DFT results

* V_O containing one H in amorphous In_3Al_1Zn_2O_x, EF = EC, 10 sampled sites capable of trapping electrons: HSE06 (relaxed in HSE06) (remark: a learned potential made the glass; not checked against measurements) percentage of sites favoring the +1 charge state energetically 100 %
* H-occupied O vacancy in amorphous In-Hf oxide with In:Hf = 5:1, EF = EC, 10 sampled sites capable of trapping electrons: HISS (remark: a learned potential made the glass; not checked against measurements) percentage of sites favoring the +1 charge state energetically 90 %, percentage of sites favoring the -1 charge state energetically 10 %
* a-In-Al-O (In:Al = 2:1) containing an H_i defect, EF = EC, 12 sampled sites capable of trapping electrons: HISS (remark: a learned potential made the glass; not checked against measurements) percentage of sites favoring the +1 charge state energetically 75 %, percentage of sites favoring the -1 charge state energetically 25 %
* interstitial H in amorphous In-Ga-Sn oxide (In:Ga:Sn = 1:1:1), 12 sampled sites that can trap electrons, Fermi level at the conduction band minimum: DD-PBE0 (remark: a learned potential made the glass; not checked against measurements) percentage of sites favoring the +1 charge state energetically 92 %, percentage of sites favoring the -1 charge state energetically 8 %